formula & space group & theory & calculated direct gap E$_g$,dir [eV] & expt. \\
\hline
SrWS$_4$ & I4$_1$/a & PBE & 1.267 & - \\
zinc-blende AlAs & F-43m & PBEsol+D3(BJ) & 2.091 & smallest direct gap = 2.95 eV (zincblende, 300 K) \\